crystal  space group  functional  result
lanthanum iron germanide LaFeGe₂  P1̄  DFT (r2SCAN)  elastic constant C11 140 GPa; elastic constant C12 57.6 GPa; elastic constant C13 53.9 GPa; elastic constant C22 141 GPa; elastic constant C23 62.4 GPa; elastic constant C33 135 GPa
manganese zirconium oxide MnZrO₃  R3c  r2SCAN+U  net magnetic moment μ 0.00 Bohr magnetons per atom
InCr3S5  C2/m  DFT (r2SCAN)  net magnetic moment μ 0.00 Bohr magnetons per atom
intermetallic Co₂Ni₆Ir  C2/m  DFT (r2SCAN)  density of states at the Fermi level 0.86 per eV per atom